Computed values

1. InGaAlN3 (P3m1): PBEsol on HSE06 bands + spin-orbit coupling one-third of the trace of the electron mobility tensor at room temperature 1350 cm² V⁻¹ s⁻¹, μ_e,ab (300 K) 1264 cm² V⁻¹ s⁻¹, c-axis electron mobility μ_n (300 K) 1522 cm² V⁻¹ s⁻¹, longitudinal electron mobility (parallel to stress, 300 K) 1522 cm² V⁻¹ s⁻¹, average μ_e perpendicular to the stress direction at room temperature 1264 cm² V⁻¹ s⁻¹, p-type carrier mobility at room temperature (orientational average) 30.50 cm² V⁻¹ s⁻¹
2. MgZnO2 (P4/nmm), at 4 GPa: PBEsol on HSE06 bands + spin-orbit coupling one-third of the trace of the electron mobility tensor at room temperature 276.1 cm² V⁻¹ s⁻¹, μ_e,ab (300 K) 283.2 cm² V⁻¹ s⁻¹, c-axis electron mobility μ_n (300 K) 262.1 cm² V⁻¹ s⁻¹
3. GeIn₂MgN₄ (Pm): PBEsol on HSE06 bands + spin-orbit coupling one-third of the trace of the electron mobility tensor at room temperature 1060 cm² V⁻¹ s⁻¹, p-type carrier mobility at room temperature (orientational average) 36.19 cm² V⁻¹ s⁻¹
4. ordered Mg₀.₅Hg₀.₅O (R3̄m), +2.4% uniaxial strain along [0001]: PBEsol on HSE06 bands + spin-orbit coupling one-third of the trace of the electron mobility tensor at room temperature 116.8 cm² V⁻¹ s⁻¹, longitudinal electron mobility (parallel to stress, 300 K) 66.29 cm² V⁻¹ s⁻¹, average μ_e perpendicular to the stress direction at room temperature 142.0 cm² V⁻¹ s⁻¹